formula	space group	system	functional	average nearest-neighbor distance around Zr (CN = 4) [Å]
triclinic ZrSnS3Te	P1, no. 1	3/3 superlattice	DFT (r2SCAN)	2.503